Simulation summary

gaseous SnF4(NCMe), name: (acetonitrile)tetrafluorotin by binary-encounter-Bethe (BEB) theory on Hartree-Fock orbitals with an ωB97M-V threshold (remark: not checked against measurements; its ionization threshold is unsure) → electron-impact ionization rate constant (Maxwellian EEDF, T_e = 2 eV) 3.5e-17 m³/s, electron-impact ionization rate constant (Maxwellian EEDF, T_e = 3 eV) 5.6e-16 m³/s, electron-impact ionization rate constant (Maxwellian EEDF, T_e = 5 eV) 6.4e-15 m³/s, electron-impact ionization rate constant (Maxwellian EEDF, T_e = 10 eV) 5.1e-14 m³/s